Calculated properties

We ran rev-vdW-DF2 on solid Al2(C6H9F3NO)2(Me)4 (C6H9F3NO has SMILES CC(C)(C)N=C([O-])C(F)(F)F) (molecular crystal, space group P21/c, 2 formula units per primitive cell, an ordered model of a disordered crystal) and found that its shortest intermolecular d(Al···F) is 4.21 angstrom.